DFT results

PET-OMAD-S (machine-learned potential) predicts that IrMg2Zn2 (space group C2/c, #15) has a Voigt–Reuss–Hill shear modulus of 44.27 GPa, an isotropic Young's modulus in the Voigt–Reuss–Hill (VRH) scheme of 114.3 GPa, a polycrystalline Poisson's ratio ν (Hill average) of 0.290, a speed of sound (longitudinal, polycrystalline) of 4.315 km/s, a transverse sound velocity vt of the polycrystalline aggregate of 2.345 km/s and a ΘD (elastic) of 313.6 K. HSE06 predicts that Ru substituting for Ti (7-fold site) in Ti5Se4 (space group I4/m) (1 in 15) (remark: doubtful: it includes the strain energy of another functional's geometry) has a substitution energy E_sub of 1.2 eV. PBEsol predicts that Br6CaCsIn (space group P312, #149) has a lowest ω_opt(Γ) (< 0 if imaginary) of 21.05 cm⁻¹. mBEEF gives a (11-20)-oriented surface of HgS3Zn2 (space group R3m, #160) (7.8 Å thick layer) a theoretical lowest direct bandgap of 2.210 eV. BEEF-vdW gives Tl substituting for Hg in Cu2HgSnTe4 (space group I-42m) (1 in 5) a theoretical energy gap between occupied and unoccupied states of 0.000 eV. r²SCAN predicts that MoNiP (space group Pnma, #62) has a mean density of states in a window of roughly ±0.4 eV centred on EF of 0.706 states/eV per atom. vdW-DF gives a neutral Sb interstitial in LaPtSbO6 (space group P312) (54-atom cell) a net spin magnetisation per cell of 1 μB and a max. atomic spin moment ms of 0.239 μB. r²SCAN gives Ba6Hg2In3Zn (space group Immm, #71) a formation energy of -0.5 eV per atom. r²SCAN predicts that a neutral Mg-on-La antisite in MgLa2VO6 (space group R-3) (30-atom cell, from the pure elements) has a ΔEf of 3.9 eV. LDA gives Mg substituting for Zn (site 2 of 2) in Hf2Zn3Ga (space group Fmmm) (1 in 18) (remark: doubtful: it includes the strain energy of another functional's geometry) a substitution energy E_sub of 1.1 eV. r2SCAN+D3(BJ) gives a (11-20)-oriented surface of Ca2ClN (space group P63/mmc, #194) (3.6 Å thick layer) (remark: doubtful: the result may owe much to the strain of another method's geometry) an electron affinity (EA) of 1.4 eV. LDA predicts that a Ge_Sb center (6-fold site) in InSb-IV (space group Cmcm, #63) (sublattice concentration 1/12) (remark: doubtful: it includes the strain energy of another functional's geometry) has a substitution energy E_sub of 0.6 eV. HSEsol gives a (100)-oriented surface of GeSbV (space group P4/nmm, #129) (5.4 Å thick layer) (remark: doubtful: it includes the strain energy of another functional's geometry) a surface energy per unit area of 1.4 J m-2. LDA predicts that a (100)-oriented surface of Al5Ti2 (space group C2/m, #12) (5.7 Å thick layer) has a theoretical electronic band gap of 0.0 eV. HISS gives K2AlF6 (space group P-3m1) (remark: doubtful: a missing or small moment may come from starting with too little spin, or none) a mean density of states in a window of roughly ±0.2 eV centred on EF of 1.020 states/eV per atom. rev-vdW-DF2 gives Ni2Zn2Ge (space group P-3m1) (remark: doubtful: it includes the strain energy of another functional's geometry) a formation energy of -0.2 eV per atom. HSE06 gives U2TlSe6 (space group Immm) a mean density of states in a window of roughly ±0.2 eV centred on EF of 0.078 states/eV per atom, a spin polarization around the Fermi energy of 7.47 % and a max. atomic spin moment ms of 1.941 μB. r2SCAN+rVV10 predicts that BaRa3Te4 (space group Pm-3m, #221) has a CBM effective mass of 0.39 m_0. PBEsol gives Ba2MnS6U (space group Fm-3m, #225) a magnetic moment per atom of 0.5 μB per atom. r²SCAN gives a V_Lu⁰ center in KLuO2 (space group P63/mmc, #194) (32-atom supercell, elemental reference states) a ΔEf of 13.2 eV. HSE06 gives the (100) surface of paramontroseite VO2 (space group Pnma) (4.6 Å film) (remark: doubtful: it includes the strain energy of another functional's geometry) a surface energy per unit area of 0.5 J m-2. r2SCAN+rVV10 predicts that the (100) surface of TaNiP (space group Pnma) (12.1 Å film) has a mean density of states in a window of roughly ±0.2 eV centred on EF of 0.540 states/eV per atom. PBEsol gives a (010)-oriented surface of GaPRb (space group C2/m, #12) (5.9 Å thick layer) an electron affinity (EA) of 2.5 eV. PBEsol predicts that a (101)-oriented surface of AsCoNdO (space group P4/nmm, #129) (3.5 Å thick layer) has a surface energy per unit area of 1.1 J m-2.